crystal, system, theory, remark, result
surface step SiH3N(CH3)2(ads) → N(CH3)2(ads) + SiH3(ads) on Co/Si-terminated CoSi(100) with a preadsorbed PF3 coverage of 4.3 nm⁻², 1.17 nm² of surface per periodic cell, harmonic transition-state theory on r²SCAN+rVV10//rev-vdW-DF2, "the same calculation in rev-vdW-DF2 missed its lab check on clean surfaces' barriers; an adsorbed state may be short-lived; only an estimate, as no saddle converged; the slab's lower magnetic state isn't used; may be too fast, as any rise to the separated fragments isn't counted", log10 of the forward rate constant in s⁻¹ (200 °C) -9.2; log10 of the forward rate constant in s⁻¹ (300 °C) -5.6; log10 of the forward rate constant in s⁻¹ (400 °C) -3.2
the reaction CH3CH2OH* → CH3CHOH* + H* on Mo(110) precovered with 10.7 CO per nm², 1.12 nm² cell, harmonic transition-state theory on RPBE//rev-vdW-DF2, "the reactant is unbound in this method, so this means little", log10 of the forward rate constant in s⁻¹ (200 °C) -4.4; log10 of the forward rate constant in s⁻¹ (300 °C) -1.4; log10 of the forward rate constant in s⁻¹ (400 °C) 0.7
HI* → H* + I* on CH2CHCH2-precovered Ir(111) (2.9 CH2CHCH2/nm²), 1.03 nm² of surface per periodic cell, harmonic transition-state theory on rev-vdW-DF2, "this method missed its lab check on clean surfaces' barriers; an adsorbed state may be short-lived; no saddle, as the path falls straight to the products", log10 of the forward rate constant in s⁻¹ (200 °C) 13.0; log10 of the forward rate constant in s⁻¹ (300 °C) 13.1; log10 of the forward rate constant in s⁻¹ (400 °C) 13.1
dissociation of adsorbed CH2CHCH into adsorbed CH2CCH and H on Rh(100), -, harmonic transition-state theory on optB88-vdW//rev-vdW-DF2, the same calculation in rev-vdW-DF2 missed its lab check on barriers, "log10 of the forward rate constant in s⁻¹ (200 °C) 10.9; log10 of the forward rate constant in s⁻¹ (300 °C) 11.3; log10 of the forward rate constant in s⁻¹ (400 °C) 11.6; log10 of the backward rate constant in s⁻¹ (300 °C, per site at unit coverages) 7.5"
dissociation of adsorbed Al(CH3CH(CH2)CH3)2(EtCp) into Al(CH3CH(CH2)CH3)2* and EtCp* on Al/Ru-terminated RuAl(110), -, harmonic transition-state theory on optB88-vdW//rev-vdW-DF2, "the same calculation in rev-vdW-DF2 missed its lab check on barriers; an adsorbate's ring lies on the surface, and has nearly left its metal", log10 of the forward rate constant in s⁻¹ (200 °C) 10.9; log10 of the forward rate constant in s⁻¹ (300 °C) 11.5; log10 of the forward rate constant in s⁻¹ (400 °C) 11.8
the reaction Ta(CH3)(NH3)Cl2* → Ta(CH3)(NH2)Cl2* + H* on N-terminated ε-TaN(10-11), -, harmonic transition-state theory on rev-vdW-DF2, this method missed its lab check on barriers, log10 of the forward rate constant in s⁻¹ (200 °C) 4.5; log10 of the forward rate constant in s⁻¹ (300 °C) 6.0; log10 of the forward rate constant in s⁻¹ (400 °C) 7.1
reaction Ru(CH3)Cp(CO)2* → RuCp(CO)2* + CH3* on Ru(0001) precovered with 1.9 (Cp) per nm², 1.59 nm² of surface per periodic cell, harmonic transition-state theory on RPBE//rev-vdW-DF2, "may be too fast, as any rise to the separated fragments isn't counted; the reactant is unbound in this method, so this means little", log10 of the forward rate constant in s⁻¹ (200 °C) 6.9; log10 of the forward rate constant in s⁻¹ (300 °C) 7.9; log10 of the forward rate constant in s⁻¹ (400 °C) 8.7
"SiH2I2(ads) → SiHI2(ads) + H(ads) on Si-terminated CoSi2(111), iPr-dad-precovered at 0.7 nm⁻²", "1.49 nm² cell, iPr-dad: 1,4-diisopropyl-1,4-diazabutadiene", harmonic transition-state theory on r²SCAN+rVV10//rev-vdW-DF2, the same calculation in rev-vdW-DF2 missed its lab check on clean surfaces' barriers; the saddle is mainly another motion than the bond's breaking, "log10 of the forward rate constant in s⁻¹ (200 °C) 9.7; log10 of the forward rate constant in s⁻¹ (300 °C) 10.1; log10 of the forward rate constant in s⁻¹ (400 °C) 10.4; log10 of the backward rate constant in s⁻¹ (300 °C, per site at unit coverages) -3.8; log10 of the reaction probability per collision from the gas (300 °C, if the layer doesn't block it) -1.3"
*Al(CH2CHCH2)(CH3)2 → *Al(CH3)2 + *CH2CHCH2 on the Al-terminated (100) facet of NiAl, -, harmonic transition-state theory on rev-vdW-DF2, this method missed its lab check on barriers; no saddle was found on the path; further bonds break past the saddle, "log10 of the forward rate constant in s⁻¹ (200 °C) 12.1; log10 of the forward rate constant in s⁻¹ (300 °C) 12.5; log10 of the forward rate constant in s⁻¹ (400 °C) 12.8; log10 of the backward rate constant in s⁻¹ (300 °C, per site at unit coverages) 6.7; log10 of the reaction probability per collision from the gas (300 °C) 0.0"
reaction OH* → H* + O* on Al/Cu-terminated θ-CuAl2(101), -, harmonic transition-state theory on rev-vdW-DF2, this method missed its lab check on barriers, "log10 of the forward rate constant in s⁻¹ (200 °C) 5.7; log10 of the forward rate constant in s⁻¹ (300 °C) 6.9; log10 of the forward rate constant in s⁻¹ (400 °C) 7.7; log10 of the backward rate constant in s⁻¹ (300 °C, per site at unit coverages) 0.3"
dissociation step *Ti(CH3)2 → *Ti(CH3) + *CH3 on the (0001) facet of Ti5Si3 terminated by both Si and Ti, -, harmonic transition-state theory on optB88-vdW//rev-vdW-DF2, the same calculation in rev-vdW-DF2 missed its lab check on barriers; the program warned about an electronic state, "log10 of the forward rate constant in s⁻¹ (200 °C) 6.0; log10 of the forward rate constant in s⁻¹ (300 °C) 7.1; log10 of the forward rate constant in s⁻¹ (400 °C) 7.9; log10 of the backward rate constant in s⁻¹ (300 °C, per site at unit coverages) 3.2"
HCN* → CH* + N* on Si-terminated NbSi2(10-12) with 3.9 Si/nm² preadsorbed, 1.53 nm² of surface per periodic cell, harmonic transition-state theory on optB88-vdW//rev-vdW-DF2, the same calculation in rev-vdW-DF2 missed its lab check on clean surfaces' barriers; the search may have missed a lower arrangement of the layer, log10 of the forward rate constant in s⁻¹ (200 °C) 2.1; log10 of the forward rate constant in s⁻¹ (300 °C) 4.1; log10 of the forward rate constant in s⁻¹ (400 °C) 5.5; log10 of the reaction probability per collision from the gas (300 °C) -0.3
the reaction Ta(CH3)3Cl2* → Ta(CH2)(CH3)2Cl2* + H* on Al-terminated Al3Ta(110) precovered with 7.2 Cl per nm², 1.4 nm² cell, harmonic transition-state theory on r²SCAN+rVV10//rev-vdW-DF2, "the same calculation in rev-vdW-DF2 missed its lab check on clean surfaces' barriers; the surface itself rearranges; the layer rearranges into a lower form than its reference; the layer has a lower arrangement that the search missed; counts from the reactant's rearranged layer; may include a further rebuilding of the surface; a lower path may have been missed; may be too fast, as any rise to the separated fragments isn't counted", log10 of the forward rate constant in s⁻¹ (200 °C) -4.1; log10 of the forward rate constant in s⁻¹ (300 °C) -1.2; log10 of the forward rate constant in s⁻¹ (400 °C) 1.0
reaction Sc(Me-amd)Cp2* → Sc(Me-amd)(Cp)* + (Cp)* on Al/Sc-terminated Al3Sc(111), "Me-amd: N,N'-dimethylacetamidinate", harmonic transition-state theory on r²SCAN+rVV10//rev-vdW-DF2, "the same calculation in rev-vdW-DF2 missed its lab check on barriers; no saddle, as the path falls straight to the products", "log10 of the forward rate constant in s⁻¹ (200 °C) 9.4; log10 of the forward rate constant in s⁻¹ (300 °C) 9.6; log10 of the forward rate constant in s⁻¹ (400 °C) 9.7; log10 of the backward rate constant in s⁻¹ (300 °C, per site at unit coverages) -0.3; log10 of the reaction probability per collision from the gas (300 °C) 0.0"
dissociation of adsorbed Al(C2H5)2 into adsorbed Al(C2H5) and C2H5 on Al/Cu-terminated η2-CuAl(001) (axis setting b < c < a), -, harmonic transition-state theory on r²SCAN+rVV10//rev-vdW-DF2, the same calculation in rev-vdW-DF2 missed its lab check on barriers, "log10 of the forward rate constant in s⁻¹ (200 °C) 8.3; log10 of the forward rate constant in s⁻¹ (300 °C) 9.1; log10 of the forward rate constant in s⁻¹ (400 °C) 9.6; log10 of the backward rate constant in s⁻¹ (300 °C, per site at unit coverages) 8.2"
reaction Rh(CH2CHCH2)(CO)2* → Rh(CH2CHCH)(CO)2* + H* on Si-terminated MnP-type RhSi(011) (axes b < a < c) precovered with 12.6 H per nm², 1.58 nm² of surface per periodic cell, harmonic transition-state theory on r²SCAN+rVV10//rev-vdW-DF2, "the same calculation in rev-vdW-DF2 missed its lab check on clean surfaces' barriers; the layer rearranges into a higher form than its reference, and a lower one may exist; may be too fast, as any rise to the separated fragments isn't counted", "log10 of the forward rate constant in s⁻¹ (200 °C) -6.8; log10 of the forward rate constant in s⁻¹ (300 °C) -3.2; log10 of the forward rate constant in s⁻¹ (400 °C) -0.6; log10 of the reaction probability per collision from the gas (300 °C, if the layer doesn't block it) -8.2"
reaction Hf(NH2)Cp2Cl2* → Hf(NH2)Cp2Cl* + Cl* on Hf/N-terminated HfN(100), -, harmonic transition-state theory on RPBE//rev-vdW-DF2, "an adsorbate's ring lies on the surface, and has nearly left its metal", log10 of the forward rate constant in s⁻¹ (200 °C) 6.6; log10 of the forward rate constant in s⁻¹ (300 °C) 7.7; log10 of the forward rate constant in s⁻¹ (400 °C) 8.4
reaction H2* → 2 H* on Al/Rh-terminated RhAl(110) precovered with 15.8 Al per nm², 1.01 nm² of surface per periodic cell, harmonic transition-state theory on optB88-vdW//rev-vdW-DF2, the same calculation in rev-vdW-DF2 missed its lab check on clean surfaces' barriers; the surface itself rearranges, "log10 of the forward rate constant in s⁻¹ (200 °C) 1.1; log10 of the forward rate constant in s⁻¹ (300 °C) 2.6; log10 of the forward rate constant in s⁻¹ (400 °C) 3.6; log10 of the backward rate constant in s⁻¹ (300 °C, per site at unit coverages) 2.1; log10 of the reaction probability per collision from the gas (300 °C) -8.7"
the reaction Ti(CH3)Cl3* + H* → TiCl3* + CH4* on Al-terminated γ-TiAl(110) precovered with 8.8 H per nm², 1.37 nm² cell, harmonic transition-state theory on RPBE//rev-vdW-DF2, "may be too fast, as any rise to the separated fragments isn't counted", "log10 of the forward rate constant in s⁻¹ (200 °C, per site at unit coverages) 4.5; log10 of the forward rate constant in s⁻¹ (300 °C, per site at unit coverages) 6.1; log10 of the forward rate constant in s⁻¹ (400 °C, per site at unit coverages) 7.2"
reaction Al(C2H5)2(CH3O)* → Al(C2H5)2* + CH3O* on Al-terminated D0₂₃-ZrAl3(110), -, harmonic transition-state theory on optB88-vdW//rev-vdW-DF2, the same calculation in rev-vdW-DF2 missed its lab check on barriers; a reactant or product has no intact minimum, log10 of the forward rate constant in s⁻¹ (200 °C) 6.9; log10 of the forward rate constant in s⁻¹ (300 °C) 7.9; log10 of the forward rate constant in s⁻¹ (400 °C) 8.6; log10 of the reaction probability per collision from the gas (300 °C) 0.0
splitting of surface-bound WBr5 into adsorbed WBr4 and one bromine adatom on the silicon-terminated (112) face of tetragonal WSi2 precovered with 5.6 iodine atoms per square nanometer, 1.24 nm² of surface per periodic cell, harmonic transition-state theory on optB88-vdW//rev-vdW-DF2, "the same calculation in rev-vdW-DF2 missed its lab check on clean surfaces' barriers; the surface itself rearranges; the layer has a lower arrangement that the search missed; the layer rearranges into a higher form than its reference, and a lower one may exist; may include a further rebuilding of the surface; may be too fast, as any rise to the separated fragments isn't counted", log10 of the forward rate constant in s⁻¹ (200 °C) 7.4; log10 of the forward rate constant in s⁻¹ (300 °C) 8.2; log10 of the forward rate constant in s⁻¹ (400 °C) 8.8
NH3* + O* ⟶ NH2* + OH* on the mixed Sc-Si termination of ScSi(010) with axes c < a < b, -, harmonic transition-state theory on optB88-vdW//rev-vdW-DF2, the same calculation in rev-vdW-DF2 missed its lab check on barriers; a lower minimum lies just before the saddle, "log10 of the forward rate constant in s⁻¹ (200 °C, per site at unit coverages) 8.9; log10 of the forward rate constant in s⁻¹ (300 °C, per site at unit coverages) 9.4; log10 of the forward rate constant in s⁻¹ (400 °C, per site at unit coverages) 9.7"
the reaction Ni(iPr-dad)* → Ni* + iPr-dad* on Ni/Si-terminated NiSi(010) (axes b < a < c), "iPr-dad: 1,4-diisopropyl-1,4-diazabutadiene", harmonic transition-state theory on optB88-vdW//rev-vdW-DF2, the same calculation in rev-vdW-DF2 missed its lab check on barriers; the surface itself rearranges, log10 of the forward rate constant in s⁻¹ (200 °C) 8.8; log10 of the forward rate constant in s⁻¹ (300 °C) 9.4; log10 of the forward rate constant in s⁻¹ (400 °C) 9.9
SiHI3(a) → SiHI2(a) + I(a) on the Si-terminated (110) face of Mo5Si3, -, harmonic transition-state theory on optB88-vdW//rev-vdW-DF2, the same calculation in rev-vdW-DF2 missed its lab check on barriers; it probably has a faster way to split; DFT didn't follow the whole path, "log10 of the forward rate constant in s⁻¹ (200 °C) 10.9; log10 of the forward rate constant in s⁻¹ (300 °C) 11.2; log10 of the forward rate constant in s⁻¹ (400 °C) 11.4; log10 of the backward rate constant in s⁻¹ (300 °C, per site at unit coverages) -8.5; log10 of the reaction probability per collision from the gas (300 °C) 0.0"
the reaction Ti(N(CH3)2)3(Cp)* + H* → Ti(N(CH3)2)3* + CpH* on Si/Ti-terminated C54-TiSi2(131) (axes a < b < c), -, harmonic transition-state theory on r²SCAN+rVV10//rev-vdW-DF2, "the same calculation in rev-vdW-DF2 missed its lab check on barriers; an adsorbate's ring lies on the surface, and has nearly left its metal; only an estimate, as no saddle converged", "log10 of the forward rate constant in s⁻¹ (200 °C, per site at unit coverages) 8.3; log10 of the forward rate constant in s⁻¹ (300 °C, per site at unit coverages) 8.9; log10 of the forward rate constant in s⁻¹ (400 °C, per site at unit coverages) 9.4"
reaction H2* → 2 H* on Si-terminated PtSi(011) (axes b < a < c) precovered with 5.1 CH3 per nm², 1.58 nm² of surface per periodic cell, harmonic transition-state theory on r²SCAN+rVV10//rev-vdW-DF2, the same calculation in rev-vdW-DF2 missed its lab check on clean surfaces' barriers, "log10 of the forward rate constant in s⁻¹ (200 °C) 3.0; log10 of the forward rate constant in s⁻¹ (300 °C) 4.1; log10 of the forward rate constant in s⁻¹ (400 °C) 4.9; log10 of the backward rate constant in s⁻¹ (300 °C, per site at unit coverages) 7.5; log10 of the reaction probability per collision from the gas (300 °C, if the layer doesn't block it) -7.7"
the reaction SiH2I2* → SiHI2* + H* on Ni-terminated δ-Ni2Si(100) (axes b < a < c) precovered with 5.7 Cl per nm², 1.05 nm² cell, harmonic transition-state theory on rev-vdW-DF2, this method missed its lab check on clean surfaces' barriers; an adsorbed state may be short-lived; it may split as it lands, log10 of the forward rate constant in s⁻¹ (200 °C) 12.0; log10 of the forward rate constant in s⁻¹ (300 °C) 12.1; log10 of the forward rate constant in s⁻¹ (400 °C) 12.2
reaction PtO(MeCp)* → Pt(MeCp)* + O* on Pt(111), -, harmonic transition-state theory on optB88-vdW//rev-vdW-DF2, "the same calculation in rev-vdW-DF2 missed its lab check on barriers; an adsorbate's ring lies on the surface, and has nearly left its metal", log10 of the forward rate constant in s⁻¹ (200 °C) 11.5; log10 of the forward rate constant in s⁻¹ (300 °C) 11.8; log10 of the forward rate constant in s⁻¹ (400 °C) 12.1
AlI3* dissociation to AlI2* and I* on the Al/Ir-terminated IrAl(110) surface at a preadsorbed CH2CHCH2 coverage of 2.9 nm⁻², 1.02 nm² of surface per periodic cell, harmonic transition-state theory on RPBE//rev-vdW-DF2, "the saddle has no imaginary mode on a rigid slab; may be too fast, as any rise to the separated fragments isn't counted", "log10 of the forward rate constant in s⁻¹ (200 °C) 8.4; log10 of the forward rate constant in s⁻¹ (300 °C) 9.2; log10 of the forward rate constant in s⁻¹ (400 °C) 9.7; log10 of the reaction probability per collision from the gas (300 °C, if the layer doesn't block it) -3.7"
dissociation of SiHF3* into SiF3* and H* on the Si-terminated HfSi(210) surface (lattice parameters b < c < a), -, harmonic transition-state theory on RPBE//rev-vdW-DF2, -, "log10 of the forward rate constant in s⁻¹ (200 °C) 12.5; log10 of the forward rate constant in s⁻¹ (300 °C) 12.6; log10 of the forward rate constant in s⁻¹ (400 °C) 12.8; log10 of the backward rate constant in s⁻¹ (300 °C, per site at unit coverages) 12.3; log10 of the reaction probability per collision from the gas (300 °C) -1.7"
reaction Ni(EtCp)2* → Ni(cyclo[C(CHCH3)CHCHCHCH])(EtCp)* + H* on Al-terminated Ni2Al3(10-11), -, harmonic transition-state theory on RPBE//rev-vdW-DF2, -, "log10 of the forward rate constant in s⁻¹ (200 °C) 2.3; log10 of the forward rate constant in s⁻¹ (300 °C) 4.2; log10 of the forward rate constant in s⁻¹ (400 °C) 5.6; log10 of the backward rate constant in s⁻¹ (300 °C, per site at unit coverages) -13.8; log10 of the reaction probability per collision from the gas (300 °C) -10.2"